Q: What does transition-state theory on rev-vdW-DF2//r2SCAN+rVV10 give for the reaction [C4H12NSi]* + Ru(tmm)(CO)3 → [C4H12NSi]Ru(tmm)(CO)2* + CO (Ru(tmm)(CO)3 = tricarbonyl(trimethylenemethane)ruthenium) at a full inhibitor layer of bis(dimethylamino)dimethylsilane (bound by SiMe2(NMe2)2 + H* → SiC4H12N* + C2H7N; 2.0 per nm²) on a-TiO2 slab with 4.1 surface OH per nm² (1.46 nm² cell, gas at 10 Pa) (remark: not checked against measurements; an unconfirmed saddle; one patch of a glass that a learned potential made; with estimated vibrations)?
A: The log10 of the first-order rate constant for reaction of the adsorbed species, in s⁻¹, at 250 °C is -4.8.

Q: What does transition-state theory on optB88-vdW//r2SCAN+rVV10 give for the reaction [C11H19O2]* + HfCp(NMe2)3 → NMe2* + [C11H19O2]Hf(C5H5)(NMe2)2* (HfCp(NMe2)3 = (cyclopentadienyl)tris(dimethylamido)hafnium) at a full inhibitor layer of 2,2,6,6-tetramethyl-3,5-heptanedione (enol) (bound by Hthd → C11H19O2* + ½ H2; 1.9 per nm²) on clean Ru(0001) (1.57 nm² cell, gas at 10 Pa) (remark: not checked against measurements; from a constrained structure, not a true saddle; with estimated vibrations)?
A: The log10 of the first-order rate constant for reaction of the adsorbed species, in s⁻¹, at 250 °C is -18.7.

Q: What does transition-state theory on rev-vdW-DF2//r2SCAN+rVV10 give for the reaction [C2H2N3]* + Ru(EtCp)2 → EtCp* + [C2H2N3]Ru(EtCp)* (Ru(EtCp)2 = bis(ethylcyclopentadienyl)ruthenium) at a full inhibitor layer of 1,2,4-triazole (bound by triazole → C2H2N3* + ½ H2; 5.6 per nm²) on bare TiN(100) (1.78 nm² cell, gas at 10 Pa) (remark: not checked against measurements; from a constrained structure, not a true saddle; with estimated vibrations)?
A: The log10 of the first-order rate constant for reaction of the adsorbed species, in s⁻¹, at 250 °C is -74.1.

Q: What does transition-state theory on optB88-vdW//r2SCAN+rVV10 give for the reaction RuCpEt(CO)2 → Ru(C5H5)Et(CO)* + CO* (RuCpEt(CO)2 = dicarbonyl(cyclopentadienyl)(ethyl)ruthenium) on bare (001) face of TiSi2 in the C54 structure (Strukturbericht notation) (1.57 nm² cell, gas at 10 Pa) (remark: r2SCAN+rVV10 missed its lab check on sticking probabilities; a higher saddle may lie on the way; includes a rearrangement of the surface; other bonds change too; the adsorbed molecule has a nearly broken bond; the slab has a lower form)?
A: The log10 of the first-order rate constant for reaction of the adsorbed species, in s⁻¹, at 250 °C is 11.6.